{"compound": "lapieite (CuNiS3Sb)", "method": "r²SCAN", "quadrupole coupling size (Ni) [MHz]": 34.9, "highest NQR line (Ni) [MHz]": 17.6, "field gradient Vzz (Sb) [×10²¹ V/m²]": -22.5, "field gradient's asymmetry (Sb)": 0.42, "quadrupole coupling size (Sb) [MHz]": 296, "highest NQR line (Sb) [MHz]": 85.9}
{"compound": "CoIn4La", "space_group": "Pmma", "method": "r²SCAN", "quadrupole coupling size (Co) [MHz]": 11.9, "highest NQR line (Co) [MHz]": 2.43}
{"compound": "MgO6Y2Zr", "space_group": "P21/c", "method": "HSE06", "computed least direct gap [eV]": 6.38, "computed band gap with spin-orbit coupling [eV]": 6.11}
{"compound": "Ir2Y3Zn", "space_group": "P4/mmm", "method": "r²SCAN", "wavelength (dip in reflectance) [nm]": 440, "reflectance (dip in reflectance) [%]": 36}
{"compound": "C7H5N", "space_group": "Pc", "method": "r²SCAN with spin–orbit coupling", "valence spin splitting [meV]": 0.00, "conduction spin splitting [meV]": 0.00}
{"compound": "Mg2PRh3", "space_group": "R-3m", "method": "r²SCAN", "states at the Fermi level [per eV per atom]": 0.52}
{"compound": "AuNbZr6", "space_group": "I4/mmm", "method": "r²SCAN", "remark": "metallic, and in good metals electrons carry most of the heat", "bulk over shear modulus": 3.05, "longitudinal sound speed [km/s]": 4.37, "transverse sound speed [km/s]": 2.09, "mean sound speed [km/s]": 2.35, "Debye temperature [K]": 252, "minimum lattice thermal conductivity [W/(m K)]": 0.62}
{"compound": "Sr2CuO2Br2", "space_group": "I4/mmm", "method": "r²SCAN+U+rVV10", "mean Bader basin volume (Sr) [Å³]": 16.8, "mean Bader basin volume (Cu) [Å³]": 10.1, "mean Bader basin volume (O) [Å³]": 12.7, "mean Bader basin volume (Br) [Å³]": 33.3}
{"compound": "PdSi3Sr", "space_group": "I4mm", "method": "r²SCAN", "plasma frequency [eV]": 5.22, "rms Fermi velocity [×10⁵ m/s]": 7.91, "resistivity times mean free path [×10⁻¹⁶ Ω m²]": 15.1, "lowest plasma frequency [eV]": 3.99, "highest plasma frequency [eV]": 5.74, "resistivity times mean free path along best axis [×10⁻¹⁶ Ω m²]": 13.1}
{"compound": "Tl3CeSb2Te6", "space_group": "C2/m", "method": "r²SCAN+rVV10", "energy of formation [eV per atom]": -0.6}
{"compound": "C2GaSc4Sn", "space_group": "P-6m2", "method": "r²SCAN", "states at the Fermi level per eV per atom of its element (Sc 3d)": 0.13, "states at the Fermi level per eV per atom of its element (Ga 4s)": 0.044, "states at the Fermi level per eV per atom of its element (Ga 4p)": 0.31, "states at the Fermi level per eV per atom of its element (Sn 5s)": 0.033, "states at the Fermi level per eV per atom of its element (Sn 5p)": 0.25, "states at the Fermi level per eV per atom of its element (C 2p)": 0.013}
{"compound": "AsTe2Tl", "space_group": "R3m", "method": "r²SCAN+rVV10", "mean Bader charge (Tl) [e]": 0.41, "mean Bader charge (As) [e]": 0.27, "mean Bader charge (Te) [e]": -0.34}
{"compound": "Ca5PSi2", "space_group": "I4/mcm", "method": "r²SCAN", "log moment slope with log volume": -0.17, "hydrostatic bulk modulus [GPa]": 44.9}
{"compound": "Al2Ba3MoO8", "space_group": "P-3m1", "method": "r²SCAN+U", "energy above hull [meV/atom]": 81, "density [g/cm³]": 5.56}
{"compound": "Mg4Ir3Cu", "space_group": "I4/mmm", "method": "r²SCAN", "states at Fermi level with spin-orbit coupling [per eV per atom]": 0.49, "cohesive energy with spin-orbit coupling [eV/atom]": 4.01}
{"compound": "pyrite-type PtBi2", "space_group": "Pa-3", "method": "r²SCAN+rVV10", "elastic constant (C11) [GPa]": 167, "elastic constant (C12) [GPa]": 63.4, "elastic constant (C44) [GPa]": 26.7}
{"compound": "SrTaO2N", "space_group": "Ima2", "method": "r²SCAN", "mean electron mass [electron masses]": 0.52}
{"compound": "Ca2MgNiGa6", "space_group": "P-3m1", "method": "r²SCAN", "nearest neighbours (Ni–Ga) [Å]": 2.35, "nearest neighbours (Mg–Ga) [Å]": 2.85, "nearest neighbours (Ca–Ga) [Å]": 3.17}
{"compound": "AsBi5La8", "space_group": "I-4", "method": "r²SCAN+rVV10", "electrons per atom (filled shells, La 5d)": 2.1, "band centre from the Fermi level (filled shells, La 5d) [eV]": -2.05, "electrons per atom (filled shells, La 4f)": 0.1, "band centre from the Fermi level (filled shells, La 4f) [eV]": -1.66, "electrons per atom (filled shells, Bi 6s)": 1.6, "band centre from the Fermi level (filled shells, Bi 6s) [eV]": -10.92}
{"compound": "Al3CuHf2", "space_group": "R-3m", "method": "r²SCAN", "mean Bader charge (Hf) [e]": 1.01, "mean Bader charge (Cu) [e]": -1.77, "mean Bader charge (Al) [e]": -0.09}
{"compound": "Ra2YUO6", "space_group": "I4/m", "method": "r²SCAN+U shifted to the HSE06 gap", "refractive index at 589 nm (across c)": 2.02, "refractive index at 589 nm (along c)": 2.03}
{"compound": "Br3MnNa", "space_group": "Ama2", "method": "HSE06", "computed band gap [eV]": 4.9}
{"compound": "Ba6BiBr3Se2", "space_group": "C2/m", "method": "r²SCAN+rVV10", "electrons per atom (filled shells, Ba 5p)": 5.9, "band centre from the Fermi level (filled shells, Ba 5p) [eV]": -14.94, "electrons per atom (filled shells, Bi 6s)": 1.8, "band centre from the Fermi level (filled shells, Bi 6s) [eV]": -10.55, "electrons per atom (filled shells, Bi 6p)": 5.0, "band centre from the Fermi level (filled shells, Bi 6p) [eV]": -2.05}
{"compound": "RbCeZn2Br8", "space_group": "R-3", "method": "r²SCAN+U", "electrons per atom (filled shells, Rb 4p)": 6.0, "band centre from the valence band top (filled shells, Rb 4p) [eV]": -9.99, "electrons per atom (filled shells, Ce 5d)": 1.5, "electrons per atom (filled shells, Ce 4f)": 1.2, "band centre from the valence band top (filled shells, Ce 4f) [eV]": -0.10, "electrons per atom (filled shells, Zn 3d)": 10}
{"compound": "AlIr3V2", "space_group": "P4/mmm", "method": "r²SCAN", "states at the Fermi level per eV per atom of its element (V 3d)": 1.09, "states at the Fermi level per eV per atom of its element (Ir 5d)": 0.30, "states at the Fermi level per eV per atom of its element (Al 3p)": 0.068}
{"compound": "Bi3ZnZr5", "space_group": "P63/mcm", "method": "r²SCAN", "absorption of a small sphere in water (400 to 700 nm) [μm²/μm³]": 15, "absorption of a small sphere in water (700 to 1350 nm) [μm²/μm³]": 4.8}
{"compound": "Hf2Pd3Pt3", "space_group": "Pmmm", "method": "r²SCAN", "resistivity times mean free path along worst axis [×10⁻¹⁶ Ω m²]": 64.1}
{"compound": "Ba2O5Sc2", "space_group": "Pnma", "method": "r²SCAN", "field gradient Vzz (Ba) [×10²¹ V/m²]": 8.50, "field gradient's asymmetry (Ba)": 0.48, "quadrupole coupling size (Ba) [MHz]": 48.5, "highest NQR line (Ba) [MHz]": 25.2}
{"compound": "GeRh4Zn3", "space_group": "R-3m", "method": "r²SCAN", "volume [Å³ per atom]": 13}
{"compound": "Co2InSbTa2", "space_group": "I-42d", "method": "r²SCAN", "mean Bader charge (Ta) [e]": 1.20, "mean Bader charge (Co) [e]": -1.03, "mean Bader charge (In) [e]": -0.06, "mean Bader charge (Sb) [e]": -0.27}
{"compound": "dicobalt nitride", "space_group": "Pbcn", "method": "r²SCAN", "electrons per atom (filled shells, Co 3d)": 7.7, "band centre from the Fermi level (filled shells, Co 3d) [eV]": -2.28, "electrons per atom (filled shells, N 2p)": 4.2, "band centre from the Fermi level (filled shells, N 2p) [eV]": -7.17}
{"compound": "Ba3In", "space_group": "P63/mmc", "method": "r²SCAN", "electrons per atom (filled shells, Ba 5p)": 6.0, "band centre from the Fermi level (filled shells, Ba 5p) [eV]": -14.55, "electrons per atom (filled shells, In 5s)": 1.7, "band centre from the Fermi level (filled shells, In 5s) [eV]": -4.74, "electrons per atom (filled shells, In 5p)": 3.6, "band centre from the Fermi level (filled shells, In 5p) [eV]": -0.73}